At the SevenNet-0 (machine-learned potential) level, GaIn3P3Sb (space group Amm2) shows a Hill-averaged shear modulus GH of 21.45 GPa, an aggregate Young's modulus Y (VRH) of 56.38 GPa, a νH of 0.314, a Vickers hardness HV from an empirical formula of 3.240 GPa, a vL (polycrystal) of 4.063 km/s and a vt (polycrystal) of 2.116 km/s.
At the SevenNet-l3i5 (machine-learned potential) level, Ba2Zn (space group I4/mcm) shows a Hill-averaged shear modulus GH of 7.83 GPa, an aggregate Young's modulus Y (VRH) of 20.56 GPa, an elastic tensor component C11 of 28.54 GPa, an elastic tensor component C12 of 18.24 GPa, an elastic tensor component C13 of 9.74 GPa and an elastic tensor component C33 of 32.38 GPa.
According to PET-OMat-S (machine-learned potential), PdV8 (space group I4/mmm) has a Hill-averaged shear modulus GH of 49.58 GPa, an aggregate Young's modulus Y (VRH) of 136.1 GPa, an elastic tensor component C11 of 265.6 GPa, an elastic tensor component C12 of 124.5 GPa, an elastic tensor component C13 of 139.6 GPa and an elastic tensor component C33 of 254.4 GPa.
At the PET-OMat-S (machine-learned potential) level, CdHgSe4Zn2 (space group I-4) shows a Hill-averaged shear modulus GH of 20.29 GPa, an aggregate Young's modulus Y (VRH) of 53.47 GPa, a highest Γ-point phonon frequency of the simulation cell of 201.3 cm-1, a mixing enthalpy with respect to I-42m CdHg3Se4 and I-42m CdZn3Se4 of 1.385 meV/atom, a νH of 0.318 and a vL (polycrystal) of 3.590 km/s.
According to PBEsol, BaCuO4 (space group P-1) has a Hill-averaged shear modulus GH of 19.12 GPa, an aggregate Young's modulus Y (VRH) of 51.30 GPa, a νH of 0.342, a vL (polycrystal) of 3.913 km/s and a vt (polycrystal) of 1.920 km/s.
At the PET-OMAD-S (machine-learned potential) level, Pb4SSe3 (space group P21/m) shows a Hill-averaged shear modulus GH of 22.68 GPa, an aggregate Young's modulus Y (VRH) of 58.88 GPa, a νH of 0.298, a vL (polycrystal) of 3.099 km/s, a vt (polycrystal) of 1.662 km/s and a Debye temperature from elastic constants of 182.5 K.
According to PBEsol, BiNSr3 (space group Pm-3m) has a Hill-averaged shear modulus GH of 39.88 GPa, an aggregate Young's modulus Y (VRH) of 93.64 GPa, an elastic tensor component C11 of 104.2 GPa, an elastic tensor component C12 of 19.69 GPa, an elastic tensor component C44 of 38.39 GPa and a νH of 0.174.
At the SevenNet-l3i5 (machine-learned potential) level, La2Pd6Al (space group P-3m1) shows a Hill-averaged shear modulus GH of 24.60 GPa, an aggregate Young's modulus Y (VRH) of 68.58 GPa, an elastic tensor component C11 of 156.1 GPa, an elastic tensor component C12 of 88.87 GPa, an elastic tensor component C13 of 88.67 GPa and an elastic tensor component C33 of 129.6 GPa.